DFT results

* TiN(100), initially bare, with N swapped for 2 O at 2.8 nm⁻², recoil ejection of TiO3 from the surface, TiO3 incl. shared ligands, outward surface-normal kick, 3 Ti-N, 8 O-Ti surface bonds, Ti 1.64 Å below the top atom, 0.71 nm² cell, 0 K: RPBE on r2SCAN geometries (remark: not checked against measurements) energy cost of removing a neutral TiO3 group with both fragment and surface held rigid 13.58 eV
* surface obtained by adding 10.1 Cl atoms per nm² to bare Mo(100), recoil ejection of Cl from the surface, chlorine at the very top of the slab, attached through 2 Cl–Mo bonds, recoiling perpendicularly outward, 0 K, 0.79 nm² cell: RPBE on r2SCAN geometries (remark: the same calculation in r2SCAN missed its lab check on differences between elements' cohesive energies) energy to remove a neutral Cl atom to infinity without relaxation 3.21 eV
* surface obtained by adding 7.3 Cl atoms per nm² to bare Al(111), recoil ejection of AlCl from the surface, kick along the outward normal to the group fragment of 1 Al and 1 Cl as a whole with ligands that it shared with its neighbours, which has 8 Al-Al and 1 Cl-Al bonds to the surface and whose Al lies 5.72 Å below the highest atom, 0.83 nm² cell at 0 K: r2SCAN (remark: this method missed its lab check on differences between elements' cohesive energies) frozen-atom removal energy (to take neutral fragment of 1 Al and 1 Cl far away with every atom frozen) 2.63 eV
* low-cristobalite SiO2(101) with 4.9 single silanol groups per nm², then 3.7 HCl per nm² added, recoil ejection of H from the surface, kick along the outward normal to the H atom and not to its ligands, which has 1 H-Cl bond to the surface or its ligands and lies 0.40 Å below the highest atom, 1.63 nm² cell at 0 K: r2SCAN+rVV10 on r2SCAN geometries (remark: not checked against measurements) energy to remove a neutral H atom to infinity without relaxation 4.42 eV
* clean Si(100)-p(2×2) (buckled dimers) + 1.7 HCl/nm², recoil ejection of SiCl from the surface, whole SiCl group kicked along the outward surface normal, 3 Si–Si bonds to the surface, group's Si atom 1.94 Å below the topmost atom, 1.18 nm² cell, 0 K: RPBE on r2SCAN geometries (remark: the same calculation in r2SCAN missed its lab check on differences between elements' cohesive energies) energy cost of removing a neutral SiCl group with both fragment and surface held rigid 5.31 eV
* chlorinated rutile TiO2(110), with 2.6 terminal Cl and 2.6 bridging Cl per nm², recoil ejection of O from the surface, O recoil perpendicular to and away from the surface, site 1.26 Å below the outermost atom, 2 O–Ti surface bonds, cell area 1.15 nm², 0 K: r2SCAN+rVV10 on r2SCAN geometries (remark: not checked against measurements) energy to remove a neutral O atom to infinity without relaxation 7.98 eV
* surface obtained by adding 5.6 N atoms per nm² to bare Cu(110), recoil ejection of N from the surface, nitrogen at the very top of the slab, attached through 4 N–Cu bonds, recoiling perpendicularly outward, 0 K, 0.72 nm² cell: RPBE on r2SCAN geometries (remark: the same calculation in r2SCAN missed its lab check on differences between elements' cohesive energies) energy to remove a neutral N atom to infinity without relaxation 4.73 eV
* initially bare cubic TaN(100), then modified (added Cl: 5.2 per nm²), recoil ejection of Cl from the surface, kick along the outward normal to the Cl atom, which has 1 Cl-Ta bond to the surface and is outermost, 0.77 nm² cell at 0 K: r2SCAN (remark: not checked against measurements; r2SCAN probably overstates the slab's magnetism) energy to remove a neutral Cl atom to infinity without relaxation 4.43 eV